Calculated properties

oxygen-vacancy–nitrogen complex near the interface of an amorphous SiO₂ film on amorphous InGaZnO₄, within non-crystalline SiO₂, 0.3 Å from interface no. 1 / HSE06 (remark: one site in one model; a metastable level; the defect moves or rebonds away from this site; includes a wider rearrangement of the stack; this method missed its lab check) / +3/+2 CTL referenced to the VBM of amorphous InGaZnO₄: 2.01 eV